{"formula": "isolated slab of 2 cation layers cleaved from bulk brookite TiO2 parallel to (210)", "case": "Miller indices referred to a 9.2 × 5.4 × 5.1 Å cell, clean surface", "xc": "one-shot HSE06 on r2SCAN+rVV10 orbitals and geometries", "remark": "not checked against measurements; these methods wrongly put other TiO2 phases below rutile", "energy relative to bulk rutile (P42/mnm) [meV per cation]": 327.1, "E_rel of the parent bulk (ref. bulk rutile, P42/mnm) [meV per cation]": -42.7}
{"formula": "cleavage of the Ge–O bond by aqueous OH⁻ in the Ge(OH)F2-OGe(OH)3 cluster model of GeO2", "case": "associative attack at 1 molar etchant, with 3 more water molecules included explicitly", "xc": "ωB97M-V/SMD//B3LYP-D4", "remark": "this method missed its lab check", "electronic energy of the product complex relative to the isolated reactants [kJ mol⁻¹]": -189.4}
{"formula": "amorphous InGaZnO4 with a low mass density of 5.24 g cm⁻³", "case": "O atom (bonded to 2 In and 1 Ga; 2.87 Å from the defect) at an O vacancy (charge 0; the missing O was bonded to 2 In and 1 Zn; nearest metals In at 1.8 Å, Zn at 2.1 Å, In at 2.5 Å, Ga at 3.1 Å and Ga at 3.6 Å)", "xc": "DFT (r2SCAN)", "remark": "such values missed their lab check; a learned potential made the glass", "¹⁷O quadrupolar coupling constant C_Q [MHz]": 5.72, "EFG asymmetry parameter η": 0.43}
{"formula": "process HfFCl(g) + e⁻ → HfF(g) + Cl⁺(g) + 2e⁻", "xc": "B2GP-PLYP-D3(BJ)//ωB97X-D3(BJ)", "remark": "not checked against measurements", "thermodynamic threshold (T = 0 K) [eV]": 17.94}
{"formula": "gas-phase ion-pair formation e⁻ + HfF(NMe2) → HfF⁺ + NMe2⁻ + e⁻", "xc": "B2GP-PLYP-D3(BJ)//ωB97X-D3(BJ)", "remark": "not checked against measurements", "thermodynamic threshold (T = 0 K) [eV]": 10.71}
{"formula": "Cl⁻ production by DEA to gas-phase POCl with PO as the neutral fragment", "xc": "r2SCAN-D4//ωB97X-D3(BJ)", "remark": "not checked against measurements", "thermodynamic threshold (T = 0 K) [eV]": 0.27}
{"formula": "zinc-blende Si0.5Ge0.5", "case": "missing silicon atom next to carbon on the silicon site (V_Si–C_Si), an ordered alloy, charge -1, spin 1/2, about Cs symmetry, nucleus: C with 4 Ge at 2.07 to 2.09 Å, part of the defect, 4.51 Å from the atom with the most spin", "xc": "hybrid DFT (HSE06)", "remark": "the ground state is unsure; may be spin-contaminated; rough, as it's sensitive to the k-mesh", "principal ¹³C hyperfine coupling constant of smallest magnitude [MHz]": -23.5, "principal ¹³C hyperfine coupling constant of intermediate magnitude [MHz]": -23.6, "A(¹³C) principal value (largest in magnitude) [MHz]": -31.3, "core polarisation term of the ¹³C isotropic HFCC [MHz]": 2.32}
{"formula": "rutile germania", "case": "phosphorus on the oxygen site (P_O)", "xc": "hybrid DFT (HSE06)", "r_min(P–O), charge state q = +5 [Å]": 1.62, "displacement of P from the lattice site in charge state +5 [Å]": 1.49, "r_min(P–O), charge state q = +3 [Å]": 1.65, "displacement of P from the lattice site in charge state +3 [Å]": 1.26, "r_min(P–O), charge state q = +1 [Å]": 1.70, "displacement of P from the lattice site in charge state +1 [Å]": 0.78}
{"formula": "HfI4/Si(100)-(2×1) with OH and H on opposite ends of each dimer and every OH on the same side of the row", "case": "adsorbed as the whole molecule, 0.85 per square nanometre", "xc": "r2SCAN+rVV10", "surface deformation energy [eV]": 0.41, "adsorbate preparation energy [eV]": 1.05, "interaction energy (E_int) of the distorted fragments, adsorbate and surface [eV]": -2.52, "E_ads,nl (nonlocal dispersion part of the adsorption energy) [eV]": -0.57, "zero-point energy change upon adsorption (ΔZPE) [eV]": 0.01, "maximum harmonic frequency of the adsorbate [cm-1]": 206}
{"formula": "gas-phase reaction RhCl3 → RhCl2 + Cl", "xc": "a collision-limit estimate on r2SCAN-D4//PBE0-D3(BJ)", "remark": "not checked against measurements; a ground state's spin is unsure", "log10 of the upper-bound first-order rate constant (s⁻¹) in the high-pressure limit at 200 °C": -9.4, "log10 of the upper-bound first-order rate constant (s⁻¹) in the high-pressure limit at 300 °C": -4.9, "log10 of the upper-bound first-order rate constant (s⁻¹) in the high-pressure limit at 400 °C": -1.8}
{"formula": "bare Ru(0001)", "case": "reaction [C7H5O]* + Ru(tmm)(CO)3 → [C7H5O]Ru(tmm)(CO)2* + CO (Ru(tmm)(CO)3 = tricarbonyl(trimethylenemethane)ruthenium) at a full inhibitor layer of benzaldehyde (bound by benzaldehyde → C7H5O* + ½ H2; 2.5 per nm²), less one molecule per cell,, 1.57 nm² cell, gas at 10 Pa", "xc": "transition-state theory on r2SCAN+rVV10", "remark": "not checked against measurements; with estimated vibrations", "log10 A (s⁻¹), reaction from the adsorbed state, 250 °C": 12.5, "log10 of the first-order rate constant for reaction of the adsorbed species, in s⁻¹, at 250 °C": -3.5}
{"formula": "HfO2 on indium-terminated (001) InP", "case": "In atom (bonded to 3 O at 2.17 to 2.35 Å and 2 P at 2.54 to 2.55 Å; 0.6 Å into the InP from the interface) in a stack", "xc": "r2SCAN ΔSCF on HSE06 geometries", "remark": "atoms' shifts narrowly missed their lab check; one small model of the interface", "In 3d chemical shift from the average binding energy in the bulk-like region of the InP [eV]": -0.01}
{"formula": "Y2Si2O7 in non-crystalline form", "case": "reaction Y-O + H2O → Y-OH + H-O of one molecule with one Y-O bond, at one 2.37 Å bond picked as typical, with the attacked Y bonded to 7 O, and the leaving O to 1 Si and 2 Y at angles of 87° and 129° to the bond, at the transition state", "xc": "r2SCAN+rVV10", "remark": "a learned potential made the glass; other bonds change too; the attacked bond doesn't fully break", "separation between the Y under attack and the departing O [Å]": 2.73, "d(Y–O) between the attacked atom and the O from the molecule [Å]": 2.40, "distance between the O of the molecule and the transferred H [Å]": 1.09, "r(leaving O···transferred H) [Å]": 1.35}
{"formula": "Ta (tantalum metal)", "sg": "Im-3m, cubic", "case": "free-standing [100] nanowire (d = 0.79 nm), 9 atoms per unit cell, T = 300 K, transport along the wire axis", "xc": "PBEsol + non-self-consistent spin-orbit coupling on rescaled r2SCAN geometries", "remark": "not checked against measurements; functionals differ widely on its moments; its moments gain little, and may vanish with more k-points", "ballistic conductance G with a rigid -0.2 eV shift of the Fermi level [G₀]": 10.5, "ballistic conductance G with a rigid -0.1 eV shift of the Fermi level [G₀]": 10.5, "ballistic conductance G with a rigid +0.1 eV shift of the Fermi level [G₀]": 7.79, "ballistic conductance G with a rigid +0.2 eV shift of the Fermi level [G₀]": 6.11}
{"formula": "OH-terminated m-ZrO2(-111) (4.5 bridging OH nm⁻²)", "case": "C atom (in C2F3O2; bonded to 2 O and C) of reacted CF3COOH (split into C2F3O2 (on Zr) and H (on O)), coverage 0.75 × 10¹⁴ cm⁻²", "xc": "PBEsol ΔSCF on r2SCAN+rVV10 geometries", "remark": "not checked against measurements; other products may be lower; less sure, as electrons probably drifted into a level that the hole pulls down", "chemical shift ΔEb of the carbon 1s binding energy relative to carbon bonded to 2 oxygen atoms and to carbon in CF3COOH vapour [eV]": -2.46}
{"formula": "gaseous AlBrI2", "case": "name: bromodiiodoaluminium", "xc": "CCSD(T)//ωB97X-D3(BJ)", "VIE [eV]": 9.82, "adiabatic ionization energy [eV]": 9.54}
{"formula": "ZrCl4 adsorbed on the α-cristobalite SiO2 (101) surface with 2.4 OSiMe3 nm⁻² and 2.4 OH nm⁻²", "case": "adsorbed as the whole molecule, 0.61 per square nanometre", "xc": "CCSD(T)-corrected RPA+rSE//r2SCAN+rVV10", "remark": "not checked against measurements; distant slab atoms move, so it may depend on the cell's size; one of several forms of this termination", "ΔE_ads (negative means binding) [eV]": -0.96}
{"formula": "V_O with 2 added H near the a-HfO2/a-In2O3 interface", "case": "1.3 Å into the a-In2O3 from interface 1", "xc": "HISS", "remark": "one site in one model; one charge is only metastable; the glass itself may hold the carrier; the passivant doesn't stay bonded at the defect; a nearby site is lower; a lower state of another sort isn't counted; the same calculation in HSE06 missed its lab check", "trap energy ET − EV for the +4/+2 transition, with respect to the a-In2O3 valence band [eV]": 3.00}
{"formula": "the reaction Al(CH3)2Cl* → Al(CH3)2* + Cl* on Al-terminated θ-CuAl2(001) precovered with 2.2 acac per nm²", "case": "1.83 nm² cell, acac: acetylacetonate", "xc": "rev-vdW-DF2", "remark": "this method missed its lab check on clean surfaces' barriers; the layer has a lower arrangement that the search missed; the saddle has no imaginary mode on a rigid slab; the surface itself rearranges; any barrier to entering the layer is left out", "Ea,app (from the gas-phase reactant) [eV]": -0.73}
{"formula": "β-silicon nitride", "case": "oxygen on the nitrogen site (O_N), N site in a shell of 3 Si, mean radius 1.73 Å, charge states +1 and 0 with net moments of 0 μB and 1 μB respectively", "xc": "HISS", "remark": "one charge is never the lowest (negative U); from an extrapolated curve; such values missed their lab check", "reorganization energy in charge state 0, from the optimized geometry of charge state +1 [eV]": 3.10}
{"formula": "amorphous In-Ga-Zn oxide (In:Ga:Zn = 1:1:4)", "case": "Zn atom (bonded to 4 O; 3.91 Å from the defect) at an O vacancy (charge 0; the missing O was bonded to 1 In and 3 Zn; nearest metals Zn at 1.5 Å, Zn at 1.7 Å, Zn at 1.8 Å, In at 2.3 Å and Zn at 3.3 Å)", "xc": "LAK on r2SCAN geometries", "remark": "such values missed their lab check; a learned potential made the glass", "zinc-67 quadrupolar coupling C_Q [MHz]": 13.1}
{"formula": "Pd2Si (palladium silicide)", "sg": "P-62m, hexagonal", "case": "interstitial oxygen diffusion", "xc": "RPBE on rescaled r2SCAN geometries", "remark": "not checked against measurements; reaching this path from the most stable site may cost more", "activation barrier for 3D migration neglecting zero-point vibrational energy [eV]": 1.55, "ZPE-corrected 3D migration barrier (ZPE from r2SCAN) [eV]": 1.57}
{"formula": "gaseous NiMe2", "case": "name: dimethylnickel", "xc": "CCSD(T)//ωB97X-D3(BJ)", "remark": "not checked against measurements; a ground state's spin is unsure; spin-contaminated", "adiabatic ionization energy [eV]": 7.49}
{"formula": "gas-phase dissociative ionization e⁻ + Sr(C5Me5) → Sr + C5Me5⁺ + 2 e⁻", "xc": "PBE0-D3(BJ)//ωB97X-D3(BJ)", "remark": "not checked against measurements", "thermodynamic threshold (T = 0 K) [eV]": 9.34}
{"formula": "amorphous 2:1:2 indium-gallium-zinc oxide", "case": "Zn atom (neighbours O at 1.93, 1.94 and 2.11 Å; nearest metal In at 3.00 Å; 1.89 Å from the defect) at an O vacancy (charge +1; the missing O was bonded to 2 In, 1 Ga and 1 Zn; nearest metals Ga at 1.8 Å, Zn at 1.9 Å, In at 2.7 Å, In at 2.7 Å and Zn at 3.3 Å)", "xc": "HSE06 on r2SCAN geometries", "remark": "a learned potential made the glass; this form is never the stable one in HSE06", "s-projected atomic spin population (PAW sphere) [electrons]": 0.049, "np↑ − np↓ within the atomic PAW sphere [electrons]": 0.045, "d contribution to the atomic spin moment inside the PAW sphere [electrons]": 0.003}
{"formula": "amorphous 2:1:1 indium-gallium-zinc oxide", "case": "O atom (bonded to 2 Ga and 2 Zn at 1.91 to 2.13 Å), melt-quench model no. 2, without defects", "xc": "LAK on r2SCAN geometries", "remark": "such values missed their lab check; a learned potential made the glass; the sign means little, as η is near 1", "¹⁷O quadrupolar coupling constant C_Q [MHz]": -2.42}
{"formula": "the gas-phase reaction GaCl3(py) → GaCl3 + pyridine", "case": "py: pyridine", "xc": "PBE0-D3(BJ)", "r(Ga-N), leaving ligand, reactant geometry [Å]": 2.035, "Wiberg-Mayer bond order to the leaving group (total)": 0.46, "relaxed bond force constant k_relaxed for the bond that dissociates [N/m]": 137, "Bader charge of the leaving ligand in the reactant [e]": 0.16, "De to unrelaxed fragments [kJ mol⁻¹]": 189}
{"formula": "Rh (rhodium metal)", "sg": "Fm-3m, cubic", "case": "free-standing [111] nanowire (d = 1.06 nm), 42 atoms per unit cell, T = 300 K, transport along the wire axis", "xc": "PBEsol on rescaled r2SCAN geometries", "remark": "not checked against measurements; functionals differ widely on its moments; the k-mesh may miscount a channel", "ballistic conductance G with a rigid -0.2 eV shift of the Fermi level [G₀]": 8.41, "ballistic conductance G with a rigid -0.1 eV shift of the Fermi level [G₀]": 7.10, "ballistic conductance G with a rigid +0.1 eV shift of the Fermi level [G₀]": 6.63, "ballistic conductance G with a rigid +0.2 eV shift of the Fermi level [G₀]": 6.53}
{"formula": "Ta(N(CH3)2)3 adsorbed on N-terminated ε-TaN(10-11)", "xc": "rev-vdW-DF2", "nearest-neighbour Ta_ads–N_surf distance [Å]": 2.16, "shortest bond from adsorbate Ta to surface Ta [Å]": 2.79, "nearest-neighbour N_ads–Ta_surf distance [Å]": 2.22, "longest Ta-N bond length in the adsorbate [Å]": 2.24, "longest C-N bond length in the adsorbate [Å]": 1.49}
{"formula": "an O vacancy near the interface of amorphous HfO2 on amorphous InGa3Zn2O8", "case": "6.3 Å into the amorphous InGa3Zn2O8 from interface 1, total charge +2, reaction: H in the O vacancy + H on a nearby anion → the vacancy + H2", "xc": "HISS", "remark": "one path at one site in one model; the H2 is bound to the site; a doubtful saddle; the end is hardly a minimum; an unconfirmed saddle; not checked against measurements", "activation energy of the reverse reaction [eV]": 0.01}
{"formula": "gaseous TaF5(NMe3)", "case": "name: pentafluoro(trimethylamine)tantalum", "xc": "binary-encounter-Bethe (BEB) theory on Hartree-Fock orbitals with an ωB97M-V threshold", "remark": "not checked against measurements; Hartree-Fock's electronic state may differ from DFT's", "Maxwellian electron-impact ionization rate coefficient at Te = 2 eV [m³/s]": 6.8e-17, "Maxwellian electron-impact ionization rate coefficient at Te = 3 eV [m³/s]": 9.1e-16, "Maxwellian electron-impact ionization rate coefficient at Te = 5 eV [m³/s]": 9.5e-15, "Maxwellian electron-impact ionization rate coefficient at Te = 10 eV [m³/s]": 7.4e-14}
{"formula": "Ta-site Ag in amorphous Ta50N32O18", "case": "avg. over sites", "xc": "DFT (r2SCAN)", "remark": "not checked against measurements; a learned potential made the glass; some hops differ from the host atom's; sites were chosen for an easy hop of the host's atom", "solute–vacancy binding energy for an adjacent Ta vacancy (positive = attraction) [eV]": 0.05}